| Formula | Space group | Case | Method | Remark | Result | experiment |
|---|---|---|---|---|---|---|
| CsKRbAu$_{3}$As$_{2}$ | R-3m | m/n superlattice, m = 2, n = 2 | OFR2 | - | hole mass (harmonic mean over directions) 0.588 m_e | - |
| MnCoGe | P6$_{3}$/mmc | - | r²SCAN | doubtful | formation energy -0.20 eV per atom | - |
| ZnCdGa$_{2}$O$_{5}$ | R3m | m/n superlattice, m = 1, n = 1 | r²SCAN | - | electron effective mass 0.20 electron masses | - |
| AgInS$_{2}$ | R-3m | - | WC | - | elastic constant C44 15.50 GPa; Poisson's ratio (Hill average) 0.371; longitudinal speed of sound in a polycrystal 4.295 km/s; transverse speed of sound in a polycrystal 1.945 km/s; elastic Debye temperature 242.5 K | AgInS2 (chalcopyrite, I-42d): Debye temperature 201 K |
| Pt$_{3}$Cu$_{2}$ | R-3m | - | HSE06 | - | volume 14.1 Å³ per atom | - |
| U2SbAsSe2 | P21/m | 2 + 2 superlattice | SevenNet-0 (machine-learned potential) | - | volume 23.4 Å³ per atom | - |
| CrHfC$_{2}$ | I4$_{1}$/amd | - | GGA-PBEsol | - | formation energy -0.27 eV per atom | - |
| CoSe | - | 2D sheet | LDA | - | formation energy -0.14 eV per atom | - |
| wurtzite MgS | P63mc | - | r²SCAN | - | hole mass (harmonic mean over directions) 0.753 m_e; shear modulus (Hill average) 20.92 GPa; Young's modulus (Hill average) 56.21 GPa; elastic constant C11 90.55 GPa; elastic constant C12 49.81 GPa; elastic constant C13 42.65 GPa | - |
| BaSrZr$_{2}$As$_{4}$ | P-6m2 | m/n superlattice, m = 1, n = 1 | rSCAN | - | calculated band gap 0.00 eV | - |
| MnFe$_{2}$Si | P4/mmm | - | WC | - | formation energy -0.29 eV per atom | - |
| AlGaTeSSe | Cc | m/n superlattice, m = 1, n = 1 | GGA-PBEsol | doubtful | electron effective mass 0.54 electron masses | - |